optB88-vdW gives trigonal Mo<sub>4</sub>S<sub>3</sub>Se<sub>3</sub>Te<sub>2</sub> in No. 156 (remark: doubtful: it includes the strain energy of another functional's geometry) a formation energy of -0.6 eV per atom.

GGA-PBEsol predicts that reidite (O<sub>4</sub>SiZr) in No. 88 (+2% (100) biaxial strain) (remark: doubtful) has a mean electron effective mass of 3.39 electron masses.

GGA-PBE gives tetragonal LaNi<sub>2</sub>Sn<sub>2</sub> in No. 129 a formation energy of -0.6 eV per atom.

GGA-PBEsol gives Mg4Zn3O7 in Cm (-3% uniaxial strain along [001]) a volume of 9 Å³ per atom.

AM05+U gives rhombohedral AlCuO<sub>6</sub>Ti<sub>2</sub> in No. 146 (-2.25% (0001) biaxial strain) (remark: doubtful) a mean electron effective mass of 3.51 electron masses.

HSE06 hybrid DFT gives Ga2BP3 in P3m1 (at 1.5 GPa) a theoretical band gap of 1.7 eV.

PET-OMat-S (machine-learned potential) gives trigonal Al<sub>2</sub>In<sub>4</sub>N<sub>3</sub>Sb<sub>3</sub> in No. 156 (remark: without LO-TO splitting) a highest zone-center phonon frequency of 695 cm⁻¹.

r2SCAN meta-GGA gives orthorhombic S<sub>4</sub>SnW in No. 74 (+1% axial strain in the [010] direction) a volume of 23 Å³ per atom.

GGA-PBEsol predicts that SrZrZn4Sb4 in P2/m (-1.5% biaxial strain in the (001) plane) has a density of states within about 0.2 eV of the Fermi level of 0.422 states/eV per atom.

GGA-PBE gives tetragonal Cl<sub>2</sub>Hg in No. 122 (remark: doubtful: it relaxed to a cell whose proportions differ from the given one's by over 8%) a bulk modulus of 3 GPa.

r2SCAN meta-GGA gives tetragonal CoCuTi<sub>2</sub> in No. 123 a density of states within about 0.2 eV of the Fermi level of 1.084 states/eV per atom and a mean Fermi velocity of 2.617 10⁵ m/s.

GGA-PBEsol predicts that C49 Si<sub>2</sub>Ti in No. 63 (+0.75% axial strain in the [010] direction) has a density of states within about 0.2 eV of the Fermi level of 0.263 states/eV per atom, an energy relative to the unstrained cell of 0.375 meV/atom and a uniaxial stress, positive in tension of 1.386 GPa.

PET-OMat-S (machine-learned potential) predicts that monoclinic Al<sub>4</sub>BGa<sub>3</sub>N<sub>8</sub> in No. 6 (remark: without LO-TO splitting) has a highest zone-center phonon frequency of 932 cm⁻¹.

GGA-PBEsol gives α-cristobalite O<sub>2</sub>Si a lattice constant a of 5.047 Å, a lattice constant c of 7.038 Å, a density of 2.226 g/cm³, a mean distance to the nearest neighbour of 1.620 Å, a shortest distance from O to its first shell of neighbours of 1.620 Å and a longest distance from O to its first shell of neighbours of 1.620 Å. Experimentally, it has a = 4.97, c = 6.93 Å (low cristobalite) and a density of 2.26 g/cm³ (cristobalite, X-ray density, phase in fly ash sintered at 1200 C, X-ray diffraction).

MACE-MPA-0 (machine-learned potential) gives tetragonal Hf<sub>2</sub>O<sub>9</sub>Pb<sub>3</sub>Zr in No. 123 a lowest optical phonon at the zone centre (negative if imaginary) of -114.8 cm⁻¹.

GGA-PBE gives rhombohedral CeY in No. 166 a lattice constant a of 3.511 Å, a lattice constant c of 17.34 Å, a density of 6.163 g/cm³ and a mean distance to the nearest neighbour of 3.511 Å.